Relaxed structures from a DFT study of the aqueous oxidation of the Si-As bond of SiF3-AsH2 (a cluster model of arsenic-doped silicon) by peracetic acid; 3 further explicit waters, multistep oxidation

They can include metastable forms and fragments. Learned potentials proposed many of the starting structures.

The reactants' complex (1 As, 2 C, 3 F, 12 H, 6 O and 1 Si atoms, singlet), relaxed in B3LYP-D4 in a continuum of water:
25
pbc="F F F"
F -0.131 -1.059 1.023
Si -0.557 -0.095 2.235
F 0.727 0.069 3.189
F -1.466 -1.115 3.11
As -1.941 1.729 1.745
O 0.255 1.279 -1.762
O -1.088 0.831 -1.566
C -1.251 -0.492 -1.782
C -2.667 -0.892 -1.506
O -0.355 -1.235 -2.128
O 2.447 -1.087 -2.029
O 3.228 -0.246 0.442
O 1.084 1.319 0.721
H -2.547 1.651 3.143
H -0.875 2.728 2.167
H 0.583 1.346 -0.807
H -2.971 -1.66 -2.23
H -2.695 -1.333 -0.496
H -3.349 -0.034 -1.537
H 2.674 -2.001 -2.257
H 1.466 -1.05 -2.074
H 3.203 -0.994 1.059
H 2.98 -0.627 -0.439
H 1.321 2.185 1.088
H 1.927 0.784 0.692

The products' complex (1 As, 2 C, 3 F, 12 H, 6 O and 1 Si atoms, singlet), relaxed in B3LYP-D4 in a continuum of water:
25
pbc="F F F"
F -0.418 0.972 -2.995
Si 0.229 -0.418 -2.415
F 1.069 -0.638 -3.867
F -0.565 -0.078 -0.898
As -1.678 -2.688 -1.392
O -0.607 -1.819 -2.616
O 0.717 1.537 2.032
C -0.188 2.282 1.65
C -0.595 3.518 2.39
O -0.893 2.059 0.559
O 1.674 -0.332 -1.552
O 1.749 -0.585 0.982
O 0.241 -2.591 1.52
H -2.944 -1.863 -1.623
H -2.094 -3.763 -2.391
H -0.639 1.224 0.078
H -0.591 4.379 1.704
H 0.078 3.699 3.236
H -1.627 3.392 2.753
H 2.482 -0.485 -2.066
H 1.755 -0.483 -0.039
H 1.299 0.243 1.363
H 1.159 -1.396 1.204
H -0.352 -2.748 0.755
H 0.739 -3.418 1.628

An intermediate (1 As, 2 C, 3 F, 12 H, 6 O and 1 Si atoms, singlet), relaxed in B3LYP-D4 in a continuum of water:
25
pbc="F F F"
F 3.447 1.83 -0.995
Si 2.021 0.927 -0.897
F 2.787 -0.255 -0.055
F 2.078 0.57 -2.496
As 0.942 2.764 0.188
O 0.441 0.063 -0.707
O 0.496 -1.328 -1.124
C 0.312 -2.188 -0.112
C 0.374 -3.606 -0.597
O 0.119 -1.856 1.044
O -2.217 0.534 -0.871
O -0.382 0.375 2.51
O -2.512 1.228 1.518
H -0.43 2.613 -0.443
H 1.421 3.777 -0.843
H -1.232 0.436 -0.917
H 0.496 -3.668 -1.685
H -0.548 -4.119 -0.287
H 1.223 -4.098 -0.097
H -2.438 0.982 0.494
H -2.443 1.229 -1.51
H 0.309 1.052 2.417
H -0.113 -0.364 1.91
H -1.607 0.901 1.967
H -2.545 2.199 1.588

The products' complex (1 As, 2 C, 3 F, 12 H, 6 O and 1 Si atoms, singlet), relaxed in B3LYP-D4 in a continuum of water:
25
pbc="F F F"
F -0.246 -2.186 -1.497
Si -0.144 -0.527 -1.315
F -1.168 -0.211 -2.592
F 1.231 -0.416 -2.267
As -2.839 0.802 0.125
O -1.588 -0.59 -0.194
O -0.083 1.258 -0.995
C 0.578 2.022 -0.178
C 0.299 3.489 -0.326
O 1.377 1.586 0.672
O 0.897 -0.838 0.173
O 2.784 -2.637 -0.042
O -1.511 -2.278 1.789
H -3.736 -0.134 0.93
H -2.128 1.31 1.378
H 3.507 -2.49 0.589
H -0.777 3.664 -0.173
H 0.883 4.076 0.392
H 0.539 3.801 -1.355
H 1.266 0.034 0.535
H 1.642 -1.511 0.073
H 3.21 -2.622 -0.915
H -1.878 -1.883 2.597
H -1.526 -1.234 0.584
H -0.59 -2.486 2.012

An intermediate (1 As, 2 C, 3 F, 12 H, 6 O and 1 Si atoms, singlet), relaxed in B3LYP-D4 in a continuum of water:
25
pbc="F F F"
F 3.374 0.07 -0.375
Si 1.766 -0.228 -0.729
F 2.105 -1.676 -1.404
F 1.357 -0.38 0.841
As 1.519 1.673 -2.12
O -1.999 0.942 0.148
O -1.15 1.467 1.171
C -1.044 0.659 2.255
C -0.209 1.316 3.309
O -1.575 -0.429 2.336
O -0.644 -0.833 -3.629
O -0.114 -0.651 -1.07
O -1.223 -2.467 0.404
H 0.201 2.115 -1.508
H 2.362 2.568 -1.223
H -1.349 0.441 -0.412
H 0.319 2.197 2.927
H 0.504 0.576 3.7
H -0.878 1.618 4.131
H -0.13 -0.123 -4.047
H -0.301 -1.651 -4.025
H -0.484 -1.45 -0.558
H -0.342 -0.77 -2.047
H -1.438 -1.854 1.138
H -0.627 -3.129 0.789

A reactant or product on its own (1 As, 3 F, 2 H, 1 O and 1 Si atoms, singlet), relaxed in B3LYP-D4 in a continuum of water:
8
pbc="F F F"
F 1.748 1.164 1.586
Si 0.96 0.495 0.38
F 0.984 1.55 -0.811
F 1.854 -0.726 -0.114
O -0.495 0.078 0.828
As -1.989 -0.727 0.004
H -1.198 -1.902 -0.574
H -1.864 0.067 -1.298
